| compound | space group | system | experiment | theory | remark | ionization potential [eV] |
|---|---|---|---|---|---|---|
| HfCuTlSe₃(041) surface | Cmcm | terminated by half a layer of HfSe₂ over Se, from the bulk band edges | - | DFT-r2SCAN | - | 4.8 |
| C20H31N8O11V3Zn2 | P1 | (010) surface, ending in C over O, 3 H (out of 4 H) and N, from the bulk band edges | - | r²SCAN+rVV10 | - | 6.7 |
| ReNd₃O₇(101) surface | Cmcm | terminated by half a layer of O over O and O, from the bulk band edges | - | DFT-r2SCAN | 4f levels left out | 3.9 |
| In2V2O7 | Cm | (110) surface, ending in O over O and V, from the bulk band edges | - | DFT-HSE06 | - | 7.3 |
| BaSrMnWO6 | F-43m | (100) surface, ending in O over BaSr, from the bulk band edges | - | r²SCAN+U | - | 3.2 |
| Mo₂WSe₂S₄(0001) surface | P3m1 | terminated by Se over Mo, Se, S and W, from the bulk band edges | - | r²SCAN+rVV10 | - | 5.4 |
| tetragonal YOF | P4/nmm | (100) surface, ending in YOF over YOF, from the bulk band edges | - | DFT-HSE06 | - | 6.0 |
| NbCa₇Si₂N₉(010) surface | P2₁/m | terminated by Ca over 2 Ca, from the bulk band edges | - | DFT-HSE06 | - | 3.1 |
| TbCs₃F₆(110) surface | Fm3̄m | terminated by 2 F over Cs₃TbF₂, from the bulk band edges | - | DFT-r2SCAN | 4f levels left out | 7.3 |
| Al₂Te₂Se(010) surface | Imm2 | terminated by AlTe over Se, from the bulk band edges | - | r²SCAN+rVV10 | - | 6.0 |
| iron pyrite (FeS₂) | - | (100) surface plane, terminated by S over Fe, from the bulk band edges | - | DFT-r2SCAN | - | 5.4 |
| Sr3HfTi2O9 | P-3m1 | (01-11) surface, ending in HfTi2O6 over Sr3O3, from the bulk band edges | - | DFT-HSE06 | - | 6.7 |
| CuC₂N₃(100) surface | Cmcm | terminated by CuC₂N₃ over CuC₂N₃, from the bulk band edges | - | DFT-HSE06 | - | 6.5 |
| Ca₂Ge₃O₈(110) surface | C2/m | terminated by O over O and CaGe, from the bulk band edges | - | DFT-HSE06 | - | 8.1 |
| C₁₀H₈CdCl₂N₂(010) surface | Pban | terminated by 2 H over 2 H and Cl, from the bulk band edges | - | DFT-HSE06 | - | 7.0 |
| MnBa₂O₃(101̄) surface | C2/c | terminated by BaMn over BaO₂, from the bulk band edges | - | DFT-HSE06 | - | 3.2 |
| Ga₂GeSe(101) surface | I4̄2d | terminated by half a layer of Ga over Ge, from the bulk band edges | - | DFT-r2SCAN | - | 4.9 |
| SnZnF₆(011̄2) surface | R3̄ | terminated by half a layer of F over 2 F and ZnSn, from the bulk band edges | - | DFT-r2SCAN | - | 10.6 |
| Zn₃CdO₄(010) surface | Pmn2₁ | terminated by Zn₂O₂ over O, from the bulk band edges | - | DFT-r2SCAN | - | 6.3 |
| Ba5Ta4O15 | P-3m1 | (01-11) surface, ending in BaO over Ba, from the bulk band edges | - | DFT-HSE06 | - | 4.9 |
| TiPbO₃(010) surface | P2/c | terminated by Pb over 2 O and Ti, from the bulk band edges | TiPbO3 (P4mm): ionisation energy 6.9 eV (valence band maximum relative to vacuum) | DFT-r2SCAN | - | 5.3 |
| GaYSr₂Te₅(010) surface | Cmc2₁ | terminated by YTe over Te, from the bulk band edges | - | DFT-HSE06 | - | 5.4 |
| CrWF6 | R-3 | (11-20) surface, ending in F over F and F, from the bulk band edges | - | r²SCAN+U | - | 6.7 |
| Cd2Ge2AsP3 | C2 | (11-1) surface, ending in CdP over Ge, from the bulk band edges | - | DFT-HSE06 | - | 5.4 |
| Cd₃MgTe₄(001) surface | I4̄2m | terminated by half a layer of Cd over 2 Te, from the bulk band edges | - | DFT-HSE06 | - | 5.8 |
| CrNbF6 | I4/mmm | (001) surface, ending in F over CrNbF4, from the bulk band edges | - | DFT-HSE06 | - | 6.1 |
| SrGeO₃(110) surface | Pm3̄m | terminated by half a layer of O over SrGeO, from the bulk band edges | - | DFT-r2SCAN | - | 7.3 |
| BaN₃Cl(010) surface | P2₁/m | terminated by BaN₃Cl over BaN₃Cl, from the bulk band edges | - | DFT-r2SCAN | - | 6.1 |
| AlGaN₂(100) surface | Pmc2₁ | terminated by AlN over GaN, from the bulk band edges | - | DFT-HSE06 | - | 6.5 |
| In₃Sc₂YSe₆(101̄) surface | C2/m | terminated by 2 Se over Se, from the bulk band edges | - | r²SCAN+rVV10 | - | 3.6 |
| CaLa2MoO6 | P21/c | (010) surface, ending in O over O and LaO, from the bulk band edges | - | DFT-HSE06 | - | 4.1 |
| cubic SrZrO3 | Pm-3m | (210) surface, ending in SrO over ZrO2, from the bulk band edges | - | DFT-HSE06 | - | 4.9 |